DFT results

According to collision-limit rate theory on PW6B95-D3(BJ)//ωB97X-D3(BJ), the gas-phase formation of MoO(CH3O)Cl2 and HCl from MoOCl3 and CH3OH by protonolysis (remark: the same calculation in ωB97M-V missed its lab check on rates; no saddle was found, and the real rate may be far lower) has a log10 of an upper bound on the rate constant in cm³ molecule⁻¹ s⁻¹ (100 °C, high-pressure limit) of -10.8, a log10 of an upper bound on the rate constant in cm³ molecule⁻¹ s⁻¹ (200 °C, high-pressure limit) of -10.7, a log10 of an upper bound on the rate constant in cm³ molecule⁻¹ s⁻¹ (300 °C, high-pressure limit) of -10.7 and a log10 of an upper bound on the rate constant in cm³ molecule⁻¹ s⁻¹ (400 °C, high-pressure limit) of -10.6.
According to collision-limit rate theory on CCSD(T)//ωB97X-D3(BJ), the gas-phase reaction MoO2Br2 + Si(OSiH3)3 → MoOBr2 + Si(O)(OSiH3)3 (second reactant: a molecular model of an E′ centre, which is a threefold Si with an unpaired electron; surface modeled: silica) (remark: not checked against measurements; no saddle was found, and the real rate may be far lower; the pair has a much lower bound form, so the molecule may stay on the site instead; the pair may be trapped as a complex) has a log10 of an upper bound on the rate constant in cm³ molecule⁻¹ s⁻¹ (100 °C, high-pressure limit) of -22.5, a log10 of an upper bound on the rate constant in cm³ molecule⁻¹ s⁻¹ (200 °C, high-pressure limit) of -19.5, a log10 of an upper bound on the rate constant in cm³ molecule⁻¹ s⁻¹ (300 °C, high-pressure limit) of -17.5 and a log10 of an upper bound on the rate constant in cm³ molecule⁻¹ s⁻¹ (400 °C, high-pressure limit) of -16.1.
At the collision theory for hard spheres 5 Å across level, the gas-phase oxidative addition Rh(C2H4)(acac) + HCl → RhH(C2H4)(acac)Cl (acac: acetylacetonate) (remark: not checked against measurements; no saddle was found, and the real rate may be far lower; may be far slower at low pressure) shows a log10 of an upper bound on the rate constant in cm³ molecule⁻¹ s⁻¹ (100 °C, high-pressure limit) of -9.4, a log10 of an upper bound on the rate constant in cm³ molecule⁻¹ s⁻¹ (200 °C, high-pressure limit) of -9.4, a log10 of an upper bound on the rate constant in cm³ molecule⁻¹ s⁻¹ (300 °C, high-pressure limit) of -9.3 and a log10 of an upper bound on the rate constant in cm³ molecule⁻¹ s⁻¹ (400 °C, high-pressure limit) of -9.3.
At the collision-limit rate theory on r2SCAN-D4//ωB97X-D3(BJ) level, gas-phase ligand exchange between ZrCl4 and BH3 to form ZrHCl3 and BH2Cl (remark: not checked against measurements; no saddle was found, and the real rate may be far lower) shows a log10 of an upper bound on the rate constant in cm³ molecule⁻¹ s⁻¹ (100 °C, high-pressure limit) of -22.5, a log10 of an upper bound on the rate constant in cm³ molecule⁻¹ s⁻¹ (200 °C, high-pressure limit) of -19.3, a log10 of an upper bound on the rate constant in cm³ molecule⁻¹ s⁻¹ (300 °C, high-pressure limit) of -17.3 and a log10 of an upper bound on the rate constant in cm³ molecule⁻¹ s⁻¹ (400 °C, high-pressure limit) of -15.8.
At the collision-limit rate theory on CCSD(T)//ωB97X-D3(BJ) level, gas-phase ligand exchange between ZrF4 and BH3 to form ZrHF3 and BH2F (remark: not checked against measurements; no saddle was found, and the real rate may be far lower) shows a log10 of an upper bound on the rate constant in cm³ molecule⁻¹ s⁻¹ (100 °C, high-pressure limit) of -18.4, a log10 of an upper bound on the rate constant in cm³ molecule⁻¹ s⁻¹ (200 °C, high-pressure limit) of -16.2, a log10 of an upper bound on the rate constant in cm³ molecule⁻¹ s⁻¹ (300 °C, high-pressure limit) of -14.7 and a log10 of an upper bound on the rate constant in cm³ molecule⁻¹ s⁻¹ (400 °C, high-pressure limit) of -13.7.
According to collision-limit rate theory on ωB97M-V//ωB97X-D3(BJ), the gas-phase oxidative addition CoCp(CO) + SiH2Cl2 → Co(SiH2Cl)CpCl(CO) (remark: this method missed its lab check on rates; no saddle was found, and the real rate may be far lower; needs a change of spin, so may be far slower; may be far slower at low pressure) has a log10 of an upper bound on the rate constant in cm³ molecule⁻¹ s⁻¹ (100 °C, singlet path, high-pressure limit) of -11.7, a log10 of an upper bound on the rate constant in cm³ molecule⁻¹ s⁻¹ (200 °C, singlet path, high-pressure limit) of -12.5, a log10 of an upper bound on the rate constant in cm³ molecule⁻¹ s⁻¹ (300 °C, singlet path, high-pressure limit) of -13.1 and a log10 of an upper bound on the rate constant in cm³ molecule⁻¹ s⁻¹ (400 °C, singlet path, high-pressure limit) of -13.4.
According to collision-limit rate theory on PBE0-D3(BJ)//ωB97X-D3(BJ), the gas-phase oxidative addition CoCp(CO) + SiH4 → CoH(SiH3)Cp(CO) (remark: the same calculation in ωB97M-V missed its lab check on rates; no saddle was found, and the real rate may be far lower; needs a change of spin, so may be far slower; may be far slower at low pressure) has a log10 of an upper bound on the rate constant in cm³ molecule⁻¹ s⁻¹ (100 °C, singlet path, high-pressure limit) of -9.4, a log10 of an upper bound on the rate constant in cm³ molecule⁻¹ s⁻¹ (200 °C, singlet path, high-pressure limit) of -9.3, a log10 of an upper bound on the rate constant in cm³ molecule⁻¹ s⁻¹ (300 °C, singlet path, high-pressure limit) of -9.3 and a log10 of an upper bound on the rate constant in cm³ molecule⁻¹ s⁻¹ (400 °C, singlet path, high-pressure limit) of -9.5.
At the collision-limit rate theory on PBE0-D3(BJ)//ωB97X-D3(BJ) level, the gas-phase ligand exchange HfCl4 + BH3 → HfHCl3 + BH2Cl (remark: not checked against measurements; no saddle was found, and the real rate may be far lower) shows a log10 of an upper bound on the rate constant in cm³ molecule⁻¹ s⁻¹ (100 °C, high-pressure limit) of -21.5, a log10 of an upper bound on the rate constant in cm³ molecule⁻¹ s⁻¹ (200 °C, high-pressure limit) of -18.6, a log10 of an upper bound on the rate constant in cm³ molecule⁻¹ s⁻¹ (300 °C, high-pressure limit) of -16.7 and a log10 of an upper bound on the rate constant in cm³ molecule⁻¹ s⁻¹ (400 °C, high-pressure limit) of -15.3.